formula; symmetry; system; method; remark; result
bare Mo(110); -; "N atom (bonded to 2 H and N, and to Mo of the surface; one of 2 alike) of intact adsorbed N2H4, coverage 0.89 per nm²"; PBEsol ΔSCF on r2SCAN+rVV10 geometries; -; binding energy E_b of the nitrogen 1s level with respect to the Fermi energy after calibration to one experimental line 401.13 eV
α-Ga2O3; #167; gallium-site niobium (NbGa); HSE06 hybrid DFT; -; "minimum Nb–O interatomic distance in charge state +2 1.89 angstrom; off-center displacement of Nb (charge state +2) 0.00 angstrom; minimum Nb–O interatomic distance in charge state +1 1.90 angstrom; off-center displacement of Nb (charge state +1) 0.06 angstrom; minimum Nb–O interatomic distance in charge state 0 2.07 angstrom; off-center displacement of Nb (charge state 0) 0.02 angstrom"
non-crystalline In–Ga–Zn oxide with [In]:[Ga]:[Zn] = 2:1:3; -; "O atom (bonded to 1 Ga and 2 Zn; to 1 Ga and 3 Zn without the defect; 1.47 Å from the defect) at interstitial H (charge +1; as a hydroxyl; nearest metals Zn at 2.3 Å, Zn at 2.3 Å, Zn at 2.7 Å, Zn at 2.7 Å and Ga at 2.8 Å)"; HSE06 on r2SCAN geometries; "such values missed their lab check; a learned potential made the glass"; ¹⁷O NMR quadrupolar coupling parameter C_Q 4.44 MHz
one Au atom on free-standing pristine monolayer 1H-WSe2, at 2% biaxial tension; -; at the transition state for passing through; r2SCAN+rVV10; -; "atom–sheet distance, measured from the sheet's mid-plane 0.00 angstrom; electrons lost by Au according to Bader charge analysis -0.25 e; Hirshfeld magnetic moment of Au 0.02 μ_B; net magnetic moment (spin) 1 μ_B; nearest-neighbour Au–Se distance 2.57 angstrom; nearest-neighbour Au–W distance 2.60 angstrom"
hexagonal palladium silicide Pd2Si; #189; Pd_Si-V_Si pair; DFT (PBEsol); "the same calculation in r2SCAN missed its lab check on diffusion in compounds; a lower path may exist; may not be converged with the cell's size; the crystal distorts easily, so it may depend on the cell"; "in-plane migration energy E_m (⊥ c) 1.97 eV; activation enthalpy of diffusion perpendicular to c, ΔH_f + ΔH_m, at stoichiometry and 300 °C 5.35 eV"
clean tungsten (110) surface; -; reaction benzotriazole → C6H5N3* (with its ring open), at a gas pressure of 10 Pa, in a 1.13 nm² simulation cell; transition-state theory on r2SCAN+rVV10; this method missed its lab check on sticking probabilities; "common logarithm of the net per-site reaction rate in s⁻¹ at 150 °C, competition from other reactions ignored 4.4; common logarithm of the net per-site reaction rate in s⁻¹ at 250 °C, competition from other reactions ignored 4.3; common logarithm of the net per-site reaction rate in s⁻¹ at 350 °C, competition from other reactions ignored 4.3; common logarithm of the net per-site reaction rate in s⁻¹ at 450 °C, competition from other reactions ignored 4.3"
4H-SiC; P63mc; N on C's site, 4H polytype, hexagonal (h) C site, charge +1, no free-carrier scattering, 1e20 defects/cm³; PBEsol (partly with r2SCAN force constants) + T-matrix and Boltzmann transport; "the same calculation in r2SCAN missed its lab check on dopants that give free carriers; the defect's scattering is probably a little low"; "average defect scattering rate of 2 THz phonons from the force-constant difference alone 0.0029 ns⁻¹; average defect scattering rate of 3 THz phonons from the force-constant difference alone 0.016 ns⁻¹; average defect scattering rate of 4 THz phonons from the force-constant difference alone 0.060 ns⁻¹; average defect scattering rate of 6 THz phonons from the force-constant difference alone 0.38 ns⁻¹; average defect scattering rate of 8 THz phonons from the force-constant difference alone 2.1 ns⁻¹; average defect scattering rate of 12 THz phonons from the force-constant difference alone 7.5 ns⁻¹"
Si; -; tin-zinc pair (SnSi–ZnSi), charge -2, atom: Sn with 1 Zn at 2.52 Å and 3 Si at 2.54 Å, part of the defect; HSE06 ΔSCF on r2SCAN geometries; "such values missed their lab check, which had only other elements; one k-point can split like atoms by about 0.3 eV"; Sn 3d BE shift referenced to the tin-on-silicon defect with charge 0 -1.20 eV
H interstitial defect in amorphous InGaZnO4; -; H attached to both In (1.73 Å) and Ga (1.89 Å), 2.35 Å from the closest O, charge state q = -1; r2SCAN meta-GGA; "a learned potential made the glass; this method's wavenumbers just missed their lab check"; "top harmonic frequency among the H vibrations 1886 cm⁻¹; net charge on H by Bader partitioning -0.40 e"
gaseous PtF2; -; partial pressure 10 Pa in 100 Pa of N2; unimolecular rate theory on r2SCAN-D4//PBE0-D3(BJ); "the same calculation in ωB97M-V missed its lab check on main-group rates; spin-orbit coupling is treated only roughly; the program warned about an electronic state"; "log10 of the upper-bound overall first-order rate of one-step unimolecular decomposition in s⁻¹ at 100 °C -55.4; log10 of the upper-bound overall first-order rate of one-step unimolecular decomposition in s⁻¹ at 200 °C -41.4; log10 of the upper-bound overall first-order rate of one-step unimolecular decomposition in s⁻¹ at 300 °C -32.3; log10 of the upper-bound overall first-order rate of one-step unimolecular decomposition in s⁻¹ at 400 °C -26.0"
(10-10)-oriented β-phase Si3N4 with 3 F in place of each of 1.5 N atoms per nm² of its originally bare surface; -; reaction N(surface) + 3/2 F2(g) → 3 F(surface) + 1/2 N2(g), surface unit cell of 1.32 nm²; rev-vdW-DF2//r2SCAN+rVV10; "not checked against measurements; a rebuilt layer, which a real surface needn't reach"; mean ΔE_rxn from zero up to this coverage -14.56 eV
amorphous In-Ga-Zn oxide (In:Ga:Zn = 2:1:2); -; O atom (bonded to 2 In and 2 Ga at 1.88 to 2.56 Å), defect-free, quenched sample 1; r2SCAN meta-GGA; "such values missed their lab check; a learned potential made the glass"; "¹⁷O NMR quadrupolar coupling parameter C_Q 4.16 MHz; asymmetry parameter η of the electric field gradient tensor 0.31"
B in place of Al paired with O in place of N at the 180° domain wall on (11-20) in wurtzite AlN; -; the armchair inversion boundary, charge +1, defect at (0.333, 0.667, 0) and (-0.333, 0.333, 0) of the non-polar parent's cell, one defect per 107 Å² of wall; LDA on r2SCAN+rVV10 geometries; "not checked against measurements; uncorrected for its images' field, which can attract the wall"; "defect–wall interaction energy, with attraction counted as positive 0.437 eV; abs(E_domain 1 − E_domain 2) of the defect 0.000 eV"
Cu_Co in CoAl(110) (Al/Co-terminated, site depth 4.1 Å); -; -; rev-vdW-DF2; -; "Δz of Cu from the topmost clean-surface atoms (positive outward) -4.11 angstrom; Cu displacement from the ideal lattice site 0.02 angstrom; shortest Cu–Al distance 2.49 angstrom; shortest Cu–Co distance 2.82 angstrom; atoms-in-molecules (AIM) charge of copper -1.23 e; maximal displacement magnitude among host atoms 0.07 angstrom"
one In atom on free-standing graphene with a 21.8° tilt boundary of pentagons and heptagons; -; -; HSE06+rVV10 on r2SCAN+rVV10 geometries; not checked against measurements; permeation barrier across the sheet, referenced to the landing site 9.43 eV
gaseous MoMe6; -; name: hexamethylmolybdenum; binary-encounter-Bethe (BEB) theory on Hartree-Fock orbitals with an ωB97M-V threshold; "not checked against measurements; Hartree-Fock's electronic state may differ from DFT's"; "total electron-impact ionization cross section at 70 eV 23.5 Å²; total electron-impact ionization cross section at 100 eV 22.8 Å²; total electron-impact ionization cross section at 200 eV 17.9 Å²; total electron-impact ionization cross section at 500 eV 10.4 Å²; total electron-impact ionization cross section at 1000 eV 6.30 Å²"